Computed values

## fluorine substituting for oxygen in amorphous indium zinc oxide with In:Zn = 1:1
HSE06 (relaxed in HSE06) results
remark: a learned potential made the glass; not checked against measurements; the sites that gave a value needn't be typical; some of the neutral vacancies are shallow in r2SCAN, and may ionise in a larger cell
standard deviation over sites of the Fermi level, counted upwards from the conduction band minimum, at which the ion takes two electrons and parts into a neutral O vacancy and a distant ion (charge +1): 0.24 eV

## chlorine substituting for oxygen in amorphous gallium zinc oxide with Ga:Zn = 5:1
HISS results
remark: a learned potential made the glass; not checked against measurements
standard deviation over sites of the Fermi level, counted upwards from the conduction band minimum, at which the ion takes two electrons and parts into a neutral O vacancy and a distant ion (charge +1): 0.31 eV